DFT results

Formula & Symmetry & Functional & max. clamped EO coefficient r$_{ij}$ [pm/V] & Maximum clamped electro-optic figure of merit n³r [pm/V] & n³r^S/ε in the optimum orientation (ε ∥ applied field) [pm/V] \\
\hline
monoclinic barium bromate & Cm, No. 8 & at 0 K, r2SCAN+rVV10 & 10.48 & 49.4 & 9.81 \\
Zn4Si2O7(OH)2·H2O & Imm2 & at 0 K, r2SCAN+rVV10 & 0.91 & 4.0 & 0.74 \\